optB88-vdW run on monoclinic Mg5YAg6 (P2/m), (0 0 1) face, 7.1 Å thick film finished: work function φ = 4.13 eV
HSE06 hybrid DFT run on La2YIn3Te6 (C2/m), neutral Te interstitial, 36-atom cell, from the pure elements (remark: doubtful: it includes the strain energy of another functional's geometry) finished: E_form = 1.17 eV